Computed values

crystal; case; theory; mean Bader charge on O atoms [e]
monoclinic (P21/c) Hf0.5Zr0.5O2 with Lu on 6.25% of the cation sites and compensating vacancies on 1.56% of the O sites; clamped to the polar phase's (001) plane at +2% biaxial strain, in its own lowest orientation, one quasi-random Hf15Zr15Lu2O63 cell; r²SCAN+rVV10; -1.35